tetragonal CoGaGe(100) surface (P4/nmm, no. 129), 11.8 Å film
functional: PBEsol
work function φ: 4.8 eV

hexagonal WMo₂Ru₃(11-20) surface (P-6m2, no. 187), 8.2 Å film
functional: PBEsol
work function φ: 4.3 eV

hexagonal Ti₆CuGa₂(10-10) surface (P-62m, no. 189), 12.6 Å film
functional: HSE06
work function φ: 4.0 eV

trigonal Sc₂AuGa₃(11-20) surface (P3m1, no. 156), 10.8 Å film
functional: AM05
work function φ: 4.0 eV